Ta2ZnAl in Amm2 ((001) in-plane biaxial strain of +2%) was studied in BEEF-vdW, where its atomic volume equals 17.0 Å³ per atom.
defect stannite zinc selenogallate was studied in LDA, where its atomic volume equals 23.0 Å³ per atom.
IrPt in R-3m was studied in LDA, where its atomic volume equals 14.4 Å³ per atom.
Within LDA, HfZrS2Te2 in P-3m1 is found to have an atomic volume of 24.1 Å³ per atom.
Within HSE06, ScPdSn in F-43m is found to have an atomic volume of 21.5 Å³ per atom.
Within MACE-MPA-0 (machine-learned potential), AlSc4Zr in P4/mmm is found to have an atomic volume of 22.7 Å³ per atom.
Within r2SCAN, TaInS2 in P-6m2 (ε_[0001] = +2.4%, uniaxial) is found to have an atomic volume of 21.4 Å³ per atom.
Within MACE-MPA-0 (machine-learned potential), Cd4SnGeO8 in C2/m ((010) in-plane biaxial strain of +0.5%) is found to have an atomic volume of 14.0 Å³ per atom.
HgP2 in P6_3/mmc (at a pressure of 8 GPa) was studied in r²SCAN+D3(BJ) (remark: doubtful: it relaxed to a cell whose proportions differ from the given one's by over 8%), where its atomic volume equals 18.0 Å³ per atom.
Sn3SiGe4 in Amm2 was studied in AM05, where its atomic volume equals 27.1 Å³ per atom.
Within PET-OMAD-S (machine-learned potential), Ti4PtZn in Cmmm is found to have an atomic volume of 15.6 Å³ per atom.
Within r²SCAN+SOC, Ir3Pb2Al in P4/mmm is found to have an atomic volume of 17.2 Å³ per atom.
Within PET-MAD-S 1.6 (machine-learned potential), Cd3HgO4 in Pm-3m is found to have an atomic volume of 13.3 Å³ per atom.
TaNb3W2Mo2 in I4mm was studied in r2SCAN, where its atomic volume equals 16.7 Å³ per atom.
Within HSEsol, Zr3N2 in R-3m (ε_[1-100] = +2.4%, uniaxial) is found to have an atomic volume of 14.3 Å³ per atom.
copper(I) tetracyanoborate in P-43m was studied in WC, where its atomic volume equals 15.5 Å³ per atom.